{"formula": "monoclinic HfO2", "case": "interstitial rhodium (Rh(i)), lowest formation energy configuration for each q", "xc": "r2SCAN meta-GGA", "remark": "the supercell may bias an open shell's anisotropy; not checked against measurements", "lowest principal value of the defect elastic dipole, q = +2, Fermi energy at the valence-band maximum (expansion positive) [eV]": 3.1, "middle eigenvalue of the elastic dipole tensor, charge state +2, EF at the valence band maximum (positive for lattice expansion) [eV]": 12.6, "most positive principal value of the elastic dipole tensor for charge state +2, Fermi level pinned at the VBM (positive for an expansive defect) [eV]": 17.7}
{"formula": "alpha-quartz SiO2", "sg": "No. 154", "case": "complex formed by interstitial hydrogen and tin incorporated on the silicon sublattice (H(i)–Sn(Si)), lowest formation energy configuration for each q", "xc": "DD-r²SCAN", "remark": "not checked against measurements", "lowest principal value of the defect elastic dipole, q = +1, Fermi energy at the valence-band maximum (expansion positive) [eV]": -1.0, "middle eigenvalue of the elastic dipole tensor, charge state +1, EF at the valence band maximum (positive for lattice expansion) [eV]": 1.7, "most positive principal value of the elastic dipole tensor for charge state +1, Fermi level pinned at the VBM (positive for an expansive defect) [eV]": 6.0}
{"formula": "beta-Ga2O3", "sg": "C2/m", "case": "Al on Ga's site next to Mg on Ga's site, in its lowest form at each charge", "xc": "r2SCAN meta-GGA", "remark": "not checked against measurements", "lowest principal value of the defect elastic dipole, q = -1, Fermi energy at the valence-band maximum (expansion positive) [eV]": -0.8, "middle eigenvalue of the elastic dipole tensor, charge state -1, EF at the valence band maximum (positive for lattice expansion) [eV]": -0.3, "most positive principal value of the elastic dipole tensor for charge state -1, Fermi level pinned at the VBM (positive for an expansive defect) [eV]": 0.1}
{"formula": "wurtzite AlN", "case": "complex formed by lithium incorporated on the aluminum sublattice and lithium incorporated on the aluminum sublattice (LiAl–LiAl), lowest formation energy configuration for each q", "xc": "DD-r²SCAN", "remark": "the pair may not be bound; not checked against measurements", "lowest principal value of the defect elastic dipole, q = -3, Fermi energy at the valence-band maximum (expansion positive) [eV]": -11.0, "middle eigenvalue of the elastic dipole tensor, charge state -3, EF at the valence band maximum (positive for lattice expansion) [eV]": 24.6, "most positive principal value of the elastic dipole tensor for charge state -3, Fermi level pinned at the VBM (positive for an expansive defect) [eV]": 25.0}
{"formula": "cubic In2O3", "case": "complex formed by molybdenum incorporated on the indium sublattice and carbon incorporated on the oxygen sublattice (MoIn–CO), lowest formation energy configuration for each q", "xc": "DD-r²SCAN", "remark": "not checked against measurements", "lowest principal value of the defect elastic dipole, q = +1, Fermi energy at the valence-band maximum (expansion positive) [eV]": -3.6, "middle eigenvalue of the elastic dipole tensor, charge state +1, EF at the valence band maximum (positive for lattice expansion) [eV]": -1.9, "most positive principal value of the elastic dipole tensor for charge state +1, Fermi level pinned at the VBM (positive for an expansive defect) [eV]": 0.1}
{"formula": "zinc-blende GaAs", "sg": "F-43m", "case": "C on As's site next to Te on As's site, in its lowest form at each charge", "xc": "r2SCAN meta-GGA", "minimum principal component of the elastic dipole tensor for q = 0 (positive = expansive) [eV]": -7.1, "intermediate eigenvalue of the elastic dipole tensor in charge state 0 (positive for lattice expansion) [eV]": -7.0, "maximum eigenvalue of the elastic dipole tensor Pij for q = 0 (positive = expansive) [eV]": -5.7}
{"formula": "4H-SiC", "case": "complex formed by interstitial carbon and titanium incorporated on the silicon sublattice (C(i)–Ti(Si)), lowest formation energy configuration for each q", "xc": "DD-r²SCAN", "remark": "not checked against measurements", "lowest principal value of the defect elastic dipole, q = +2, Fermi energy at the valence-band maximum (expansion positive) [eV]": 1.0, "middle eigenvalue of the elastic dipole tensor, charge state +2, EF at the valence band maximum (positive for lattice expansion) [eV]": 28.3, "most positive principal value of the elastic dipole tensor for charge state +2, Fermi level pinned at the VBM (positive for an expansive defect) [eV]": 35.1}
{"formula": "β-Si3N4", "sg": "No. 176", "case": "complex formed by titanium incorporated on the silicon sublattice and a silicon-on-nitrogen antisite defect (TiSi–SiN), lowest formation energy configuration for each q", "xc": "HSE06 hybrid DFT", "remark": "the supercell may bias an open shell's anisotropy; not checked against measurements", "minimum principal component of the elastic dipole tensor for q = 0 (positive = expansive) [eV]": -7.6, "intermediate eigenvalue of the elastic dipole tensor in charge state 0 (positive for lattice expansion) [eV]": 12.6, "maximum eigenvalue of the elastic dipole tensor Pij for q = 0 (positive = expansive) [eV]": 16.5}
{"formula": "zinc-blende InP", "case": "complex formed by a phosphorus vacancy and cadmium incorporated on the indium sublattice (VP–CdIn), lowest formation energy configuration for each q", "xc": "HSE06 hybrid DFT", "lowest principal value of the defect elastic dipole, q = +2, Fermi energy at the valence-band maximum (expansion positive) [eV]": 8.5, "middle eigenvalue of the elastic dipole tensor, charge state +2, EF at the valence band maximum (positive for lattice expansion) [eV]": 11.2, "most positive principal value of the elastic dipole tensor for charge state +2, Fermi level pinned at the VBM (positive for an expansive defect) [eV]": 11.2}
{"formula": "rock-salt MgO", "case": "complex formed by nitrogen incorporated on the oxygen sublattice and gallium incorporated on the magnesium sublattice (NO–GaMg), lowest formation energy configuration for each q", "xc": "HSE06 hybrid DFT", "remark": "the pair may not be bound; the supercell may bias an open shell's anisotropy; not checked against measurements", "lowest principal value of the defect elastic dipole, q = +2, Fermi energy at the valence-band maximum (expansion positive) [eV]": 4.4, "middle eigenvalue of the elastic dipole tensor, charge state +2, EF at the valence band maximum (positive for lattice expansion) [eV]": 6.4, "most positive principal value of the elastic dipole tensor for charge state +2, Fermi level pinned at the VBM (positive for an expansive defect) [eV]": 6.4}
{"formula": "wurtzite GaN", "sg": "P63mc", "case": "Ca on Ga's site next to interstitial H, in its lowest form at each charge", "xc": "DD-r²SCAN", "remark": "not checked against measurements", "lowest principal value of the defect elastic dipole, q = +1, Fermi energy at the valence-band maximum (expansion positive) [eV]": 14.5, "middle eigenvalue of the elastic dipole tensor, charge state +1, EF at the valence band maximum (positive for lattice expansion) [eV]": 19.6, "most positive principal value of the elastic dipole tensor for charge state +1, Fermi level pinned at the VBM (positive for an expansive defect) [eV]": 20.0}
{"formula": "monoclinic ZrO2", "sg": "No. 14", "case": "complex formed by titanium incorporated on the zirconium sublattice and carbon incorporated on the oxygen sublattice (TiZr–CO), lowest formation energy configuration for each q", "xc": "HSE06 hybrid DFT", "remark": "not checked against measurements", "lowest principal value of the defect elastic dipole, q = +2, Fermi energy at the valence-band maximum (expansion positive) [eV]": -7.1, "middle eigenvalue of the elastic dipole tensor, charge state +2, EF at the valence band maximum (positive for lattice expansion) [eV]": -5.6, "most positive principal value of the elastic dipole tensor for charge state +2, Fermi level pinned at the VBM (positive for an expansive defect) [eV]": 2.4}
{"formula": "cubic ZnTe", "sg": "No. 216", "case": "complex formed by a zinc vacancy and a zinc vacancy (VZn–VZn), lowest formation energy configuration for each q", "xc": "HSE06 hybrid DFT", "remark": "not checked against measurements", "lowest principal value of the defect elastic dipole, q = -2, Fermi energy at the valence-band maximum (expansion positive) [eV]": -10.2, "middle eigenvalue of the elastic dipole tensor, charge state -2, EF at the valence band maximum (positive for lattice expansion) [eV]": -3.7, "most positive principal value of the elastic dipole tensor for charge state -2, Fermi level pinned at the VBM (positive for an expansive defect) [eV]": -2.8}
{"formula": "alpha-Al2O3", "sg": "R-3c", "case": "La on Al's site next to Y on Al's site, in its lowest form at each charge", "xc": "HSE06 hybrid DFT", "remark": "the supercell may bias an open shell's anisotropy; not checked against measurements", "lowest principal value of the defect elastic dipole, q = +1, Fermi energy at the valence-band maximum (expansion positive) [eV]": 35.6, "middle eigenvalue of the elastic dipole tensor, charge state +1, EF at the valence band maximum (positive for lattice expansion) [eV]": 51.2, "most positive principal value of the elastic dipole tensor for charge state +1, Fermi level pinned at the VBM (positive for an expansive defect) [eV]": 57.8}
{"formula": "tetragonal HfSiO4", "sg": "No. 141", "case": "complex formed by titanium incorporated on the hafnium sublattice and fluorine incorporated on the oxygen sublattice (TiHf–FO), lowest formation energy configuration for each q", "xc": "r2SCAN meta-GGA", "remark": "not checked against measurements", "lowest principal value of the defect elastic dipole, q = +1, Fermi energy at the valence-band maximum (expansion positive) [eV]": -11.4, "middle eigenvalue of the elastic dipole tensor, charge state +1, EF at the valence band maximum (positive for lattice expansion) [eV]": -7.3, "most positive principal value of the elastic dipole tensor for charge state +1, Fermi level pinned at the VBM (positive for an expansive defect) [eV]": -3.4}
{"formula": "wurtzite ZnO", "sg": "No. 186", "case": "complex formed by an oxygen vacancy and indium incorporated on the zinc sublattice (VO–InZn), lowest formation energy configuration for each q", "xc": "HSE06 hybrid DFT", "remark": "the pair may not be bound; not checked against measurements", "lowest principal value of the defect elastic dipole, q = +3, Fermi energy at the valence-band maximum (expansion positive) [eV]": 18.5, "middle eigenvalue of the elastic dipole tensor, charge state +3, EF at the valence band maximum (positive for lattice expansion) [eV]": 26.5, "most positive principal value of the elastic dipole tensor for charge state +3, Fermi level pinned at the VBM (positive for an expansive defect) [eV]": 26.5}
{"formula": "rhombohedral LaAlO3", "sg": "R-3c", "case": "Co on Al's site, in its lowest form at each charge", "xc": "HSE06 hybrid DFT", "remark": "rough, as the host's stress is far from linear; the supercell may bias an open shell's anisotropy; not checked against measurements", "lowest principal value of the defect elastic dipole, q = -1, Fermi energy at the valence-band maximum (expansion positive) [eV]": 9.9, "middle eigenvalue of the elastic dipole tensor, charge state -1, EF at the valence band maximum (positive for lattice expansion) [eV]": 12.3, "most positive principal value of the elastic dipole tensor for charge state -1, Fermi level pinned at the VBM (positive for an expansive defect) [eV]": 12.3}
{"formula": "CuAu-I ordered InGaAs2", "sg": "P-4m2", "case": "Mo on Ga's site, an ordered alloy, in its lowest form at each charge", "xc": "r2SCAN meta-GGA", "remark": "not checked against measurements", "lowest principal value of the defect elastic dipole, q = +1, Fermi energy at the valence-band maximum (expansion positive) [eV]": -0.1, "middle eigenvalue of the elastic dipole tensor, charge state +1, EF at the valence band maximum (positive for lattice expansion) [eV]": 2.9, "most positive principal value of the elastic dipole tensor for charge state +1, Fermi level pinned at the VBM (positive for an expansive defect) [eV]": 2.9}
{"formula": "bcc Ta", "case": "complex formed by the vacancy and germanium on a lattice site (VTa–GeTa), ground-state configuration along the migration path", "xc": "RPBE", "remark": "the same calculation in PBEsol missed its lab check", "minimum principal component of the elastic dipole tensor (positive = expansive) [eV]": -13.7, "middle principal value of the elastic dipole tensor Pij (positive = expands the crystal) [eV]": -13.7, "P1 (elastic dipole principal values ordered P1 ≥ P2 ≥ P3, positive for dilatation of the crystal) [eV]": -13.3}
{"formula": "c-Si", "case": "complex formed by interstitial cobalt and zinc on a lattice site (Co(i)–Zn(Si)), lowest formation energy configuration for each q", "xc": "HSE06 hybrid DFT", "remark": "the spin is unsure", "minimum principal component of the elastic dipole tensor for q = 0 (positive = expansive) [eV]": -1.7, "intermediate eigenvalue of the elastic dipole tensor in charge state 0 (positive for lattice expansion) [eV]": 4.6, "maximum eigenvalue of the elastic dipole tensor Pij for q = 0 (positive = expansive) [eV]": 7.6}
{"formula": "Si2N2O", "sg": "Cmc21", "case": "interstitial Sb, in the lowest form on its migration path", "xc": "DD-r²SCAN", "remark": "a rival form or path lies close; not checked against measurements", "lowest principal value of the defect elastic dipole, q = -1, Fermi energy at the valence-band maximum (expansion positive) [eV]": 9.5, "middle eigenvalue of the elastic dipole tensor, charge state -1, EF at the valence band maximum (positive for lattice expansion) [eV]": 13.2, "most positive principal value of the elastic dipole tensor for charge state -1, Fermi level pinned at the VBM (positive for an expansive defect) [eV]": 38.8}
{"formula": "rutile GeO2", "sg": "No. 136", "case": "complex formed by antimony incorporated on the germanium sublattice and arsenic incorporated on the germanium sublattice (SbGe–AsGe), lowest formation energy configuration for each q", "xc": "DD-r²SCAN", "remark": "the pair may not be bound; not checked against measurements", "lowest principal value of the defect elastic dipole, q = +2, Fermi energy at the valence-band maximum (expansion positive) [eV]": 7.3, "middle eigenvalue of the elastic dipole tensor, charge state +2, EF at the valence band maximum (positive for lattice expansion) [eV]": 12.9, "most positive principal value of the elastic dipole tensor for charge state +2, Fermi level pinned at the VBM (positive for an expansive defect) [eV]": 12.9}
{"formula": "C", "sg": "Fd-3m", "case": "B on C's site next to S on C's site, in its lowest form at each charge", "xc": "DD-r²SCAN", "minimum principal component of the elastic dipole tensor for q = 0 (positive = expansive) [eV]": 19.1, "intermediate eigenvalue of the elastic dipole tensor in charge state 0 (positive for lattice expansion) [eV]": 26.3, "maximum eigenvalue of the elastic dipole tensor Pij for q = 0 (positive = expansive) [eV]": 37.8}
{"formula": "rutile SnO2", "sg": "P42/mnm", "case": "In on Sn's site next to In on Sn's site, in its lowest form at each charge", "xc": "HSE06 hybrid DFT", "remark": "the supercell may bias an open shell's anisotropy; not checked against measurements", "lowest principal value of the defect elastic dipole, q = -1, Fermi energy at the valence-band maximum (expansion positive) [eV]": 7.7, "middle eigenvalue of the elastic dipole tensor, charge state -1, EF at the valence band maximum (positive for lattice expansion) [eV]": 15.2, "most positive principal value of the elastic dipole tensor for charge state -1, Fermi level pinned at the VBM (positive for an expansive defect) [eV]": 17.1}